r2SCAN+U run on BaFe2TiO6 [Cm] (remark: the magnetic order is undecided) finished: magnetic moment per atom = 0.38 Bohr magnetons per atom
r2SCANh run on LiFeS2 [R3m] finished: largest atom-resolved magnetic moment = 3.63 μB, saturation magnetization = 0.00 T, magnetic energy difference ΔE = E_other − EFM (lowest-energy other order) = -183 meV per magnetic atom